First-principles data

LaMg2Ni (Cmcm), geometry optimized at the r²SCAN level, axis convention a < c < b by HSE06 hybrid DFT → average Fermi velocity 4.78 ×10⁵ m/s